Computed values

TiCdBr6 in R-3; PBEsol; atomic volume 27.1 Å³ per atom
Zr3SeTe5 in P3m1, ε_biax = -0.8% in the (0001) plane; r2SCAN+D3(BJ); unit-cell parameter a 3.918 Å; cell parameter along the c axis 20.04 Å; theoretical density 6.175 g/cm3; ⟨d_NN⟩ 2.848 Å; minimum distance from Zr to its nearest neighbors 2.691 Å; largest Zr–ligand distance in the first coordination shell 2.914 Å